At the hybrid DFT (HSE06) level, GaFe$_{2}$La [P6$_{3}$/mmc, #194] (same cell size and shape as LaFe$_{2}$Si) shows a net moment of 1.19 μB per atom. At the HSE12 level, Co$_{5}$Ir [P$\bar{6}$2m, #189] shows a net moment of 1.95 μB per atom.